First-principles data

According to r2SCAN+rVV10, Cs3ScGe3Cl12 (R3m, no. 160) has a formation energy from the elements of -1.76 eV/atom.